Computed values

the Σ3 (112)[1-10] symmetric tilt grain boundary (coherent twin) in bcc Ta was studied in PBEsol + Landauer transport (remark: the same calculation in r2SCAN missed its lab check), where its specific resistance equals 0.346 fΩ m², its mean electron reflection probability equals 38.0 % and its Landauer conductance per area equals 1.100 ×10¹⁵ S/m². Within r2SCAN + Landauer transport, the Al-terminated θ-CuAl2(110) / 4 atomic planes of W2N (fcc metal with ordered N in half of its octahedral holes)(001) / Al-terminated θ-CuAl2(110) junction (listed from the bottom up, matched at 5:6:5 surface cells, strained by up to 3.7%, each crystal's close-packed rows turned from the last one's by 16° then 16°) (remark: this method missed its lab check on sharp joins of pure metals; an idealized interface; may not be converged; a lower structure may exist) is found to have a specific resistance of 3.72 fΩ m², a mean electron reflection probability of 76.8 % and a Landauer conductance per area of 0.2066 ×10¹⁵ S/m². the FCC Ir (111)/BCC W (110) (4 atomic layers)/FCC Ir (111) stack (listed from the bottom up, matched at 15:14:15 surface cells, strained by up to 1.8%, each crystal's close-packed rows turned from the last one's by 11° then 11°, the two leads aligned) was studied in PBEsol + spin-orbit coupling + Landauer transport (remark: the same calculation in r2SCAN missed its lab check on sharp joins of pure metals; an idealized interface), where its specific resistance equals 2.28 fΩ m², its mean electron reflection probability equals 80.3 % and its Landauer conductance per area equals 0.3528 ×10¹⁵ S/m². Within LAK + Landauer transport, the asymmetric 46.8° grain boundary (1 -12 8)/(14 -3 2) (Σ19) in fcc Cu (remark: the same calculation in r2SCAN missed its lab check) is found to have a specific resistance of 0.127 fΩ m², a mean electron reflection probability (incident from the (1 -12 8) grain) of 14.0 %, a mean electron reflection probability (incident from the (14 -3 2) grain) of 11.3 % and a Landauer conductance per area of 0.9986 ×10¹⁵ S/m². the (20-23)[1-210] symmetric tilt grain boundary in hcp Ti was studied in PBEsol + Landauer transport (remark: the same calculation in r2SCAN missed its lab check; its magnetic state is unsure), where its specific resistance equals 1.69 fΩ m², its mean electron reflection probability equals 52.6 % and its Landauer conductance per area equals 0.3117 ×10¹⁵ S/m². the Σ3 asymmetric tilt grain boundary in face-centred cubic silver that joins an (551̄) plane to an (117) plane about the [11̄0] tilt axis was studied in PBEsol + Landauer transport (remark: the same calculation in r2SCAN missed its lab check; a lower structure may exist), where its specific resistance equals 0.113 fΩ m², its mean electron reflection probability (incident from the (55-1) grain) equals 11.0 %, its mean electron reflection probability (incident from the (117) grain) equals 7.20 % and its Landauer conductance per area equals 0.8006 ×10¹⁵ S/m². Within PBEsol + Landauer transport, the fcc Cu(111) / Al3-terminated C15 Al2La(111) junction (listed from the bottom up, matched at 16:3 surface cells, strained by up to 0.8%, each crystal's close-packed rows turned from the last one's by 30°) (remark: the same calculation in r2SCAN missed its lab check on sharp joins of pure metals; an idealized interface; a lower structure may exist) is found to have a specific resistance of 1.71 fΩ m², a mean electron reflection probability (incident from the lower Cu) of 72.2 %, a mean electron reflection probability (incident from the upper Al2La) of 33.5 % and a Landauer conductance per area of 0.3092 ×10¹⁵ S/m². the Σ7 (321)[-111] symmetric tilt grain boundary in bcc Mo was studied in r2SCAN + Landauer transport (remark: this method missed its lab check; may not be converged), where its specific resistance equals 0.762 fΩ m², its mean electron reflection probability equals 47.6 % and its Landauer conductance per area equals 0.6246 ×10¹⁵ S/m². the (104)[010] symmetric tilt grain boundary in C11b WSi2 was studied in PBEsol + spin-orbit coupling + Landauer transport (remark: the same calculation in r2SCAN missed its lab check on pure metals' clean boundaries; sensitive to the cell, as the crystal has few channels; may not be converged), where its specific resistance equals 9.56 fΩ m², its mean electron reflection probability equals 61.3 % and its Landauer conductance per area equals 0.06413 ×10¹⁵ S/m². the Σ27 (115)[1-10] symmetric tilt grain boundary in bcc W was studied in LAK + Landauer transport (remark: the same calculation in r2SCAN missed its lab check), where its specific resistance equals 1.41 fΩ m², its mean electron reflection probability equals 52.1 % and its Landauer conductance per area equals 0.3682 ×10¹⁵ S/m². a melt-quenched W₅Si₃ interlayer about 10 Å thick between bcc Mo(110) electrodes (mean of 3 small samples, listed from the bottom up, close-packed rows parallel) was studied in r2SCAN + Landauer transport (remark: this method missed its lab check on sharp joins of pure metals; a learned potential made the glass; the film is partly ordered), where its specific resistance equals 2.87 fΩ m². Within r2SCAN + Landauer transport, the fcc Rh(111) / about 5 Å of melt-quenched TiN / fcc Rh(111) junction (the lowest in energy of 3 small samples, listed from the bottom up, close-packed rows parallel, the two leads aligned) (remark: this method missed its lab check on sharp joins of pure metals; a learned potential made the glass; the film has reacted with the leads) is found to have a specific resistance of 3.27 fΩ m², a mean electron reflection probability of 87.9 % and a Landauer conductance per area of 0.2687 ×10¹⁵ S/m². Within PBEsol + spin-orbit coupling + Landauer transport, the Σ17(223)[11̄0] STGB in fcc Au (remark: the same calculation in r2SCAN missed its lab check) is found to have a specific resistance of 0.245 fΩ m², a mean electron reflection probability of 17.2 % and a Landauer conductance per area of 0.7030 ×10¹⁵ S/m². the contact between (111)-oriented fcc Rh and (110)-oriented CsCl-type RhAl (listed from the bottom up, matched at 10:5 surface cells, strained by up to 2.4%, close-packed rows parallel) was studied in LAK + Landauer transport (remark: the same calculation in r2SCAN missed its lab check on sharp joins of pure metals; an idealized interface), where its specific resistance equals 2.40 fΩ m², its mean electron reflection probability (incident from the lower Rh) equals 88.6 %, its mean electron reflection probability (incident from the upper RhAl) equals 34.3 % and its Landauer conductance per area equals 0.2556 ×10¹⁵ S/m². Within PBEsol + spin-orbit coupling + Landauer transport, the Ir/TaN/Ir sandwich with fcc (111) metal and a 11-plane, Ta-terminated B1 TaN(111) interlayer (listed from the bottom up, matched at 4:3:4 surface cells, strained by up to 0.7%, each crystal's close-packed rows turned from the last one's by 30° then 30°, the two leads twinned) (remark: the same calculation in r2SCAN missed its lab check on sharp joins of pure metals; an idealized interface) is found to have a specific resistance of 1.75 fΩ m², a mean electron reflection probability of 76.2 % and a Landauer conductance per area of 0.4356 ×10¹⁵ S/m². the asymmetric 40.5° grain boundary (5 -14 3)/(-5 -13 6) (Σ23) in fcc Al was studied in PBEsol + Landauer transport (remark: the same calculation in r2SCAN missed its lab check), where its specific resistance equals 0.353 fΩ m², its mean electron reflection probability (incident from the (5 -14 3) grain) equals 35.1 %, its mean electron reflection probability (incident from the (-5 -13 6) grain) equals 34.6 % and its Landauer conductance per area equals 0.9871 ×10¹⁵ S/m². Within LAK + Landauer transport, the Σ29 (423)[11-2] symmetric tilt grain boundary in fluorite CoSi2 (remark: the same calculation in r2SCAN missed its lab check on pure metals' clean boundaries) is found to have a specific resistance of 1.93 fΩ m², a mean electron reflection probability of 61.0 % and a Landauer conductance per area of 0.3156 ×10¹⁵ S/m². the Σ11 (113) twin boundary in B20 CoSi was studied in LDA + Landauer transport (remark: the same calculation in r2SCAN missed its lab check on pure metals' clean boundaries; sensitive to the cell, as the crystal has few channels; its magnetic state is unsure), where its specific resistance equals 32.3 fΩ m², its mean electron reflection probability equals 71.7 % and its Landauer conductance per area equals 0.02222 ×10¹⁵ S/m². Within LAK + Landauer transport, the fcc Rh(111)–C49 ZrSi₂(001) contact (listed from the bottom up, matched at 17:4 surface cells, strained by up to 2.2%, each crystal's close-packed rows turned from the last one's by 11°) (remark: the same calculation in r2SCAN missed its lab check on sharp joins of pure metals; an idealized interface; may not be converged) is found to have a specific resistance of 3.49 fΩ m², a mean electron reflection probability (incident from the lower Rh) of 91.1 %, a mean electron reflection probability (incident from the upper ZrSi2) of 46.1 % and a Landauer conductance per area of 0.1966 ×10¹⁵ S/m². Within PBEsol + Landauer transport, the (30-32)[1-210] symmetric tilt grain boundary in AlB2-type TiB2 (remark: the same calculation in r2SCAN missed its lab check on pure metals' clean boundaries) is found to have a specific resistance of 3.00 fΩ m², a mean electron reflection probability of 50.2 % and a Landauer conductance per area of 0.1670 ×10¹⁵ S/m². Within PBEsol + Landauer transport, a melt-quenched MoO₂ interlayer about 10 Å thick between bcc Mo(110) electrodes (the lowest in energy of 3 small samples, listed from the bottom up, close-packed rows parallel) (remark: the same calculation in r2SCAN missed its lab check on sharp joins of pure metals; a learned potential made the glass; the film has reacted with the leads; its magnetic state is unsure) is found to have a specific resistance of 7.55 fΩ m², a mean electron reflection probability of 90.0 % and a Landauer conductance per area of 0.1193 ×10¹⁵ S/m². the (112̄5) twin–matrix interface in MoP (structure type WC) was studied in PBEsol + Landauer transport (remark: the same calculation in r2SCAN missed its lab check on pure metals' clean boundaries), where its specific resistance equals 1.78 fΩ m², its mean electron reflection probability equals 57.0 % and its Landauer conductance per area equals 0.3201 ×10¹⁵ S/m². Within PBEsol + Landauer transport, the asymmetric 41.0° grain boundary (1 -11 7)/(3 -3 1) (Σ57) in fcc Ir (remark: the same calculation in r2SCAN missed its lab check) is found to have a specific resistance of 0.612 fΩ m², a mean electron reflection probability (incident from the (1 -11 7) grain) of 55.9 %, a mean electron reflection probability (incident from the (3 -3 1) grain) of 55.0 % and a Landauer conductance per area of 0.9058 ×10¹⁵ S/m². the B20 CoSi(001) / 4 atomic planes of bcc Ta(110) / B20 CoSi(001) junction (listed from the bottom up, matched at 5:12:5 surface cells, strained by up to 3.2%, each crystal's close-packed rows turned from the last one's by 8° then 8°) was studied in PBEsol + Landauer transport (remark: the same calculation in r2SCAN missed its lab check on sharp joins of pure metals; an idealized interface; sensitive to the cell, as the crystal has few channels; its magnetic state is unsure), where its specific resistance equals 40.6 fΩ m², its mean electron reflection probability equals 74.7 % and its Landauer conductance per area equals 0.01841 ×10¹⁵ S/m². Within PBEsol + Landauer transport, the Σ27 (552)[1-10] symmetric tilt grain boundary in CsCl-type IrAl (remark: the same calculation in r2SCAN missed its lab check on pure metals' clean boundaries; a lower structure may exist; may not be converged) is found to have a specific resistance of 11.1 fΩ m², a mean electron reflection probability of 78.3 % and a Landauer conductance per area of 0.07053 ×10¹⁵ S/m². Within LAK + Landauer transport, the fcc Rh(111) / 3.6 N atoms per nm² / fcc Rh(111) junction (listed from the bottom up, close-packed rows parallel, the two leads aligned) (remark: the same calculation in r2SCAN missed its lab check on sharp joins of pure metals; an idealized interface) is found to have a specific resistance of 0.195 fΩ m², a mean electron reflection probability of 30.2 % and a Landauer conductance per area of 1.547 ×10¹⁵ S/m². the Σ25 (430)[001] symmetric tilt grain boundary in fluorite NiSi2 was studied in PBEsol + Landauer transport (remark: the same calculation in r2SCAN missed its lab check on pure metals' clean boundaries; the boundary changed form in its last relaxation), where its specific resistance equals 2.40 fΩ m², its mean electron reflection probability equals 58.0 % and its Landauer conductance per area equals 0.2418 ×10¹⁵ S/m². Within PBEsol + Landauer transport, the interface between two C40 TaSi₂(0001) slabs with 6.7 interfacial O atoms per nm² (listed from the bottom up, close-packed rows parallel) (remark: the same calculation in r2SCAN missed its lab check on sharp joins of pure metals; an idealized interface; a lower structure may exist) is found to have a specific resistance of 6.18 fΩ m², a mean electron reflection probability of 68.2 % and a Landauer conductance per area of 0.1104 ×10¹⁵ S/m². Within LAK + Landauer transport, the D022 Al3Ti(112) / 4 atomic planes of hcp Ru(0001) / D022 Al3Ti(112) junction (listed from the bottom up, matched at 3:13:3 surface cells, strained by up to 2.6%, each crystal's close-packed rows turned from the last one's by 19° then 19°, the two leads twinned) (remark: the same calculation in r2SCAN missed its lab check on sharp joins of pure metals; an idealized interface) is found to have a specific resistance of 2.76 fΩ m², a mean electron reflection probability of 58.8 % and a Landauer conductance per area of 0.2129 ×10¹⁵ S/m². Within PBEsol + Landauer transport, the Σ51 (772)[1-10] symmetric tilt grain boundary in bcc Nb (remark: the same calculation in r2SCAN missed its lab check) is found to have a specific resistance of 0.593 fΩ m², a mean electron reflection probability of 52.7 % and a Landauer conductance per area of 0.8895 ×10¹⁵ S/m². Within LAK + Landauer transport, the hcp Ru(0001) / 3 atomic planes of Ta-terminated rock-salt TaN(111) / fcc Rh(111) junction (listed from the bottom up, matched at 4:3:4 surface cells, strained by up to 0.3%, each crystal's close-packed rows turned from the last one's by 30° then 30°) (remark: the same calculation in r2SCAN missed its lab check on sharp joins of pure metals; an idealized interface) is found to have a specific resistance of 1.02 fΩ m², a mean electron reflection probability (incident from the lower Ru) of 61.4 %, a mean electron reflection probability (incident from the upper Rh) of 70.7 % and a Landauer conductance per area of 0.6458 ×10¹⁵ S/m². the TiSi grain boundary (FeB structure type, asymmetric, 42°, planes (0 0 1̄)/(0 2 3̄)) was studied in LAK + Landauer transport (remark: the same calculation in r2SCAN missed its lab check on pure metals' clean boundaries; sensitive to the cell, as the crystal has few channels), where its specific resistance equals 8.59 fΩ m², its mean electron reflection probability (incident from the (0 0 -1) grain) equals 65.6 %, its mean electron reflection probability (incident from the (0 2 -3) grain) equals 67.3 % and its Landauer conductance per area equals 0.07735 ×10¹⁵ S/m².